SF4 adsorbed on Ir(111), with a quarter layer of O in fcc hollows (2×2), coverage 0.98 per nm², intact by rev-vdW-DF2 (remark: not checked against measurements; at best metastable, as a reacted form is lower in r2SCAN+rVV10) => adsorption energy, negative when adsorption is favourable -0.38 eV
clean (110) surface of NiAl, C atom (bonded to 2 H, C and Ga; C-C 1.52 Å, C-Ga 2.10 Å; one of 2 alike) of intact adsorbed GaEt3, adsorption density 1.08 nm⁻² by r2SCAN on r2SCAN+rVV10 geometries (remark: at best metastable, as a reacted form is lower) => C Bader charge (ground state) -0.43 e, atoms-in-molecules (AIM) charge on C with the core vacancy present and its charge counted -1.22 e, change in adsorbate Bader electron population from the ground state to the core-hole state (overestimates electron transfer) 0.56
Si(100)-(2×1):H with one H on each dimer atom, etch step (*Ge)2(*GeH)SiH + HCl(g) → (*Ge)2SiHCl + *GeH2 (HCl breaking the Si-Ge dimer bond; Ge in place of three of the site's Si neighbours), 1.18 nm² surface cell by HSE06-D3(BJ)//r2SCAN+rVV10 (remark: r2SCAN+rVV10 missed its lab check on barriers) => energy barrier from the adsorbed state 1.42 eV, saddle-point energy relative to the separated reactants 1.25 eV, reverse barrier 2.08 eV, overall barrier height, max(Ej − Ei) for state j after state i 1.42 eV
beta-Si3N4 (space group P63/m), vacancy of Si next to interstitial O, charge -3, spin 1/2, about Cs symmetry, nucleus: Si with 4 N at 1.72 to 1.74 Å, 4.1 Å from the atom with the most spin, mean of 2 alike by PBEsol on HSE06 geometries => Voronoi spin population of the atom 0.001 electrons
surface decomposition of Al(C2H5)F2* to Al(C2H5)F* + F* on the Al termination of Al3Ti(110) by optB88-vdW//rev-vdW-DF2 (remark: this method puts whole depositions too far uphill) => ΔE_rxn (species adsorbed separately) 0.49 eV
bond cleavage in adsorbed SiIN(C(CH3)(NCH(CH3)2))(CH(CH3)2) yielding the adsorbates SiN(C(CH3)(NCH(CH3)2))(CH(CH3)2) and I on CoSi(100) with mixed Co/Si termination by rev-vdW-DF2 (remark: not checked against measurements) => ΔE_rxn (species adsorbed separately) 0.13 eV
gas-phase reaction Y(dmae)3 → Y(dmae)2 + dmae, dmae: 2-dimethylaminoethoxo by a collision-limit estimate on PBE0-D3(BJ) (remark: not checked against measurements; the functionals disagree widely) => common logarithm of an upper bound on the high-pressure-limit rate constant in s⁻¹ at 200 °C -34.0, common logarithm of an upper bound on the high-pressure-limit rate constant in s⁻¹ at 300 °C -24.3, common logarithm of an upper bound on the high-pressure-limit rate constant in s⁻¹ at 400 °C -17.5
Os2Al3 (space group I4/mmm), off-center Cl on Os's site by LAK + defect scattering theory (remark: not checked against measurements; spin-orbit coupling would change it) => direction-averaged residual resistivity per atomic percent in the dilute limit 69.6 μΩ cm per at.%
gaseous SbH2(NMe2), name: (dimethylamido)dihydridoantimony by CCSD(T)//ωB97X-D3(BJ) (remark: not checked against measurements) => ionisation energy (vertical) 8.39 eV, adiabatic ionisation energy 7.65 eV
Ni2Al3 (space group P-3m1), nitrogen interstitial defect (N_i) by r²SCAN (remark: not checked against measurements) => defect formation energy relative to the lowest-energy N site at the Ni-rich limit where a native defect becomes spontaneous 0.00 eV, defect formation energy relative to the lowest-energy N site at the Al-rich limit where a native defect becomes spontaneous 0.86 eV, ΔEf relative to the most stable N site (midpoint chemical potentials) 0.37 eV
the reaction AlH(CH3)2Cl* + Rh(CO)2* → Al(CH3)2Cl* + RhH(CO)2* on Al/Rh-terminated RhAl(110) by harmonic transition-state theory on RPBE//rev-vdW-DF2 (remark: a bond is so stretched that an adsorbate may be little more than its pieces; the saddle has no imaginary mode on a rigid slab; the barrier may be far too high, as the path may not begin at the reactant's lowest pose) => log10 k_fwd (s⁻¹ per site, unit coverages) at 200 °C 3.1, log10 k_fwd (s⁻¹ per site, unit coverages) at 300 °C 4.8, log10 k_fwd (s⁻¹ per site, unit coverages) at 400 °C 5.9
gaseous SbH2(SMe), name: dihydrido(methanethiolato)antimony by binary-encounter-Bethe (BEB) theory on Hartree-Fock orbitals with an ωB97M-V threshold (remark: not checked against measurements) => peak electron-impact TICS 12.3 Å², electron energy at the ionization cross section maximum 60 eV
Al(CH3CH(CH2)CH3)Cl2 adsorbed on Al/Co-terminated CoAl(110) by rev-vdW-DF2 (remark: this method missed its lab check; some starts fell apart, so it may be short-lived) => surface binding energy of the adsorbate, Eb (negative if bound) -2.01 eV, formation energy referenced to solid Al and gas-phase CH4, HCl and H2 -1.63 eV
bare Pt(111), etch step CH3Cl(g) → CH3 (on 1 Pt) + Cl (on 3 Pt) (CH3Cl breaking its C-Cl bond), 1.07 nm² cell by r2SCAN+rVV10 (remark: not checked against measurements; its electronic state is in doubt) => energy barrier from the adsorbed state 1.27 eV, saddle-point energy relative to the separated reactants 0.63 eV, reverse barrier 2.19 eV, overall barrier height, max(Ej − Ei) for state j after state i 1.27 eV
formation of P(O)F(OH)2 and H3PO4 from HF and P(O)(OH)2(OP(O)(OH)2) in an aqueous medium, 1 M undissociated species in pure water, implicit solvent only by ωB97M-V/SMD//B3LYP-D4 (remark: checked against only a few measurements; the continuum hydrates HF too weakly) => reaction Gibbs energy ΔrG at 25 °C -36.3 kJ/mol, electronic energy change of the reaction -26.4 kJ/mol
Se on Sn's site in free-standing monolayer SnSe (puckered) by r2SCAN+rVV10 (remark: the same atoms are lower as another defect; not checked against measurements) => q = 0 formation energy w.r.t. solid Se and α-Sn 1.68 eV, formation energy at q = 0 under tin-rich conditions 2.33 eV, formation energy at q = 0 under selenium-rich conditions 1.02 eV
Si0.5Ge0.5(100)-(2×1), with one H on each dimer atom, surface Si atom (bonded to H, Si and Ge, and to Si of the adsorbate; 0.1 Å above the adsorbate-free surface's top heavy atom) beside reacted SiCl2 (inserted into a surface Ge-Si bond), coverage 0.82 per nm² by HSE06 ΔSCF on r2SCAN+rVV10 geometries (remark: its lab check passed, but had no case like this; one random arrangement of the alloy; other products may be lower) => Si 2p3/2 binding energy (referenced to the vacuum level of the adsorbate-free surface, calibrated to one measured line) 104.19 eV, XPS chemical shift of Si 2p3/2 from the substrate component 0.19 eV
a-SiO2 functionalized with OH at 4.1 groups/nm², N atom (in C2H8NOSi; bonded to 2 C and Si) of the adsorbed product of the step O-SiH(NMe2)2* + H2O → O-SiH(NMe2)(OH)* + HNMe2 (earlier: SiH(NMe2)3 binds at O-H and loses NMe2 as HNMe2), adsorption density 0.69 nm⁻² by PBEsol ΔSCF on r2SCAN+rVV10 geometries (remark: not checked against measurements; one small patch, and a learned potential made the glass; the surface is metastable, as it has a lower form; the product may have lower forms) => N 1s BE shift relative to N coordinated to 2 C and one Si in tris(dimethylamino)silane (TDMAS) vapor 0.37 eV
initially clean rutile TiO2(110) with 1.7 O atoms per nm² each replaced by 2 F atoms, removal of one surface atom as TiF4(g), 1.15 nm² surface cell by HSE06//r2SCAN+rVV10 (remark: not checked against measurements; a rebuilt layer, which a real surface needn't reach; an upper bound; sensitive to the slab's thickness) => ΔE_removal at the most favorable site found, with any ligands drawn from the surface 5.40 eV
an O vacancy in amorphous In-Ga oxide (In:Ga = 2:1), 180-atom sample no. 7 by HSE06 (remark: a learned potential made the glass; not checked against measurements; corrected for the glass's own relaxation) => long-range migration enthalpy Em from the ground-state site, q = +2 1.41 eV
amorphous oxide with a metal composition of In:Ga:Zn = 10:1:1, O atom (bonded to 1 In, 1 Ga and 1 Zn; 3.47 Å from the defect) at an O vacancy holding two H (charge +2; as one H on metal and a hydroxyl; the missing O was bonded to 3 In; nearest metals In at 1.8 Å, In at 2.3 Å, In at 2.3 Å, In at 3.2 Å and In at 3.6 Å) by r²SCAN (remark: such values missed their lab check; a learned potential made the glass) => ¹⁷O QCC (C_Q) 5.15 MHz, asymmetry ηQ of the quadrupole coupling tensor 0.30
gas-phase reaction Hf(CH3O)3Cp + SiH(NH2)3 → HfH(CH3O)2Cp + Si(NH2)3(OCH3), second reactant: a molecular model of a hydride on nitride; surface modeled: silicon nitride by PBE0-D3(BJ)//ωB97X-D3(BJ) (remark: not checked against measurements) => 298 K reaction enthalpy 32.8 kJ/mol
cerium-doped o-HfO2 (Pbcn), dopant content 6.25% of cation sites, +2% biaxial strain relative to the polar phase's (001) plane, lowest-energy orientation for this phase, one Hf30Ce2O64 SQS cell by r2SCAN+rVV10 (remark: not checked against measurements) => energy relative to the polar orthorhombic Pca2_1 film 119.1 meV per formula unit
amorphous Ga2O3, Ga atom (neighbours O at 1.88, 1.90 and 1.92 Å; H at 1.71 Å; nearest metal Ga at 3.10 Å; 1.71 Å from the defect) at an O vacancy holding one H (charge 0; as H on metal; the missing O was bonded to 3 Ga; nearest metals Ga at 1.8 Å, Ga at 1.8 Å, Ga at 1.9 Å, Ga at 3.1 Å and Ga at 3.7 Å) by HSE06 on r2SCAN geometries (remark: not checked against measurements; a learned potential made the glass; this method's Ga and In couplings were 30 to 70% too small in two measured radicals; the isotropic part lacks core polarization; this form is never the stable one in HSE06) => isotropic hyperfine parameter for ⁶⁹Ga 231 MHz, principal ⁶⁹Ga hyperfine coupling constant of smallest magnitude 210 MHz, ⁶⁹Ga hyperfine coupling Ayy (intermediate-magnitude principal value) 213 MHz, ⁶⁹Ga HFC tensor principal value of greatest magnitude 269 MHz